{"formula": "hexagonal Er5Si3C", "sg": "P6_3/mcm", "xc": "r2SCAN", "ωp [eV]": 2.05, "square root of the mean-square Fermi velocity [×10⁵ m/s]": 2.22, "ρ0 × λ [×10⁻¹⁶ Ω m²]": 28.8, "smallest principal plasma frequency [eV]": 1.30, "Drude plasma energy (maximum over directions) [eV]": 3.04, "ρ0λ along the best axis [×10⁻¹⁶ Ω m²]": 14.8}
{"formula": "hexagonal Sn2Ga3RuY3", "sg": "P-62m", "xc": "r2SCAN", "electronic DOS at the Fermi energy [per eV per atom]": 0.29}
{"formula": "BaTa(PO4)2", "sg": "C2/m", "xc": "r2SCAN", "elastic tensor component C46 [GPa]": -12.9}
{"formula": "trigonal V2FeAg2KO8", "sg": "P-3", "xc": "r2SCAN+U", "elastic tensor component C15 [GPa]": -3.1}
{"formula": "CaPdBi3", "sg": "Amm2", "xc": "r2SCAN+rVV10", "calcium electric field gradient (Vzz) [×10²¹ V/m²]": -1.62, "ηQ(Ca)": 0.70, "Ca quadrupolar coupling magnitude [MHz]": 1.60, "highest nuclear quadrupole resonance frequency of calcium [MHz]": 0.325, "palladium electric field gradient (Vzz) [×10²¹ V/m²]": 0.26, "ηQ(Pd)": 0.65}
{"formula": "CrRu3Si2", "sg": "P4/mmm", "xc": "r2SCAN", "real part of the dielectric function at 633 nm": 8.0, "dielectric loss factor ε″ at 633 nm wavelength": 27}
{"formula": "Sr5Cr2N6", "sg": "C2/c", "xc": "r2SCAN shifted to the HSE06 gap", "calculated blueshift of the absorption onset from the bandgap [eV]": 0.37, "direct absorption onset at α = 10 μm⁻¹ [eV]": 1.91, "absorption coefficient at 589 nm from direct transitions [per μm]": 30, "ideal solar cell efficiency η (thickness L = 0.5 μm, direct absorption) [%]": 25.5}
{"formula": "monoclinic PmNdBr3", "sg": "C2/m", "xc": "HSE06", "remark": "4f levels left out", "calculated smallest direct band-gap energy Eg,dir [eV]": 1.11}
{"formula": "monoclinic Ba3B6O13H2", "sg": "Pc", "xc": "HSE06", "calculated Eg [eV]": 6.61}
{"formula": "hexagonal ZnSc6Sb2", "sg": "P-62m", "xc": "r2SCAN", "elastic tensor component C11 [GPa]": 136, "elastic tensor component C12 [GPa]": 47.3, "elastic tensor component C13 [GPa]": 49.4, "elastic tensor component C33 [GPa]": 96.7, "elastic tensor component C44 [GPa]": 48.0}
{"formula": "Rb3Tl2I5", "sg": "C2/m", "xc": "HSE06", "calculated Eg [eV]": 3.81}
{"formula": "tetragonal CoFe3", "sg": "P4/nmm", "xc": "r2SCAN", "remark": "metallic, and in good metals electrons carry most of the heat", "B/G": 1.97, "longitudinal elastic wave velocity (vl) [km/s]": 6.28, "shear sound velocity [km/s]": 3.46, "average sound speed v_avg [km/s]": 3.85, "T_Debye [K]": 508, "κph,min [W/mK]": 1.4}
{"formula": "monoclinic CoSrSbO5", "sg": "C2/c", "xc": "r2SCAN+U", "Co quadrupolar coupling magnitude [MHz]": 153, "highest nuclear quadrupole resonance frequency of cobalt [MHz]": 32.1, "antimony electric field gradient (Vzz) [×10²¹ V/m²]": 2.14, "ηQ(Sb)": 0.31, "Sb quadrupolar coupling magnitude [MHz]": 28.1, "highest nuclear quadrupole resonance frequency of antimony [MHz]": 8.27}
{"formula": "C10H14O5", "sg": "P-1", "xc": "r2SCAN+rVV10", "B0 [GPa]": 14}
{"formula": "tetragonal TiGeTe", "sg": "P4/nmm", "xc": "r2SCAN+rVV10", "CIE 1976 lightness": 73, "colour parameter a*": 0.00, "yellowness (b*)": -1, "CIELAB chroma": 1}
{"formula": "La4Pd3Al", "sg": "Pmm2", "xc": "r2SCAN", "imaginary part of the interband dielectric function at 0.5 eV": 76, "imaginary part of the interband dielectric function at 0.75 eV": 55, "imaginary part of the interband dielectric function at 1 eV": 38, "imaginary part of the interband dielectric function at 1.25 eV": 26, "imaginary part of the interband dielectric function at 1.5 eV": 20, "imaginary part of the interband dielectric function at 2 eV": 14}